First-principles data

According to DFT-PBEsol, C54 TiSi2 [Fddd] (at 12 GPa) has a first-shell Si bond distance (max.) of 2.698 Å and a (V − V0)/V0 of -6.631 %.

According to DFT-r2SCAN, Ge3N8SiZn4 [#1] ([010] axis strained uniaxially by +1.2%) has a first-shell Si bond distance (max.) of 1.784 Å and a mean ε_trans of -0.293 %.

According to DFT-PBEsol, GeN4SiSn [#6] (biaxially strained by -2.4% in the (100) plane) has a first-shell Si bond distance (max.) of 1.788 Å and a (100) out-of-plane strain of 2.077 %.

At the DFT-PBE level, HfSi2N4 [Cc] (-3.6% uniaxial strain along [100]) shows a first-shell Si bond distance (max.) of 1.915 Å and a mean ε_trans of 0.883 %.

According to DFT-PBE, Ni2GeSi [Pmm2] (+2% uniaxial strain along [100]) has a first-shell Si bond distance (max.) of 2.773 Å and a mean ε_trans of -0.979 %.

According to DFT-PBEsol, Si4TiV [#38] (biaxially strained by -2.4% in the (010) plane) has a first-shell Si bond distance (max.) of 3.004 Å and a (010) out-of-plane strain of 2.051 %.

At the DFT-r2SCAN level, Mg4HfSiO8 [C2/m] (at 4 GPa) shows a first-shell Si bond distance (max.) of 1.874 Å and a (V − V0)/V0 of -2.332 %.

According to DFT-PBEsol, MgO3Si perovskite has a first-shell Si bond distance (max.) of 1.807 Å.

According to DFT-PBEsol, SiC [Pmm2] (+1.5% biaxial strain in the (100) plane) has a first-shell Si bond distance (max.) of 2.512 Å and a (100) out-of-plane strain of -0.743 %.

At the DFT-PBEsol level, Ni4SiGe3 [Cm] (-2.4% uniaxial strain along [100]) shows a first-shell Si bond distance (max.) of 2.391 Å and a mean ε_trans of 0.670 %.

At the DFT-PBE level, GeN4Si2 [#6] (biaxially strained by +0.8% in the (001) plane) shows a first-shell Si bond distance (max.) of 1.794 Å and a (001) out-of-plane strain of -0.603 %.

At the DFT-PBEsol level, NiSi [#59] ([010] axis strained uniaxially by +2.4%) shows a first-shell Si bond distance (max.) of 2.373 Å and a mean ε_trans of -1.123 %.